Computed values

NaCaC9 (P-3m1), compare: mixture
functional: DFT (LDA)
DFT-LDA atomic volume: 11.71 Å^3/atom
LDA formation energy: -0.079 eV per atom

cubic K2SiH6 (Fm-3m), compare: mixture
functional: DFT (LDA)
DFT-LDA atomic volume: 11.62 Å^3/atom
LDA formation energy: -0.314 eV per atom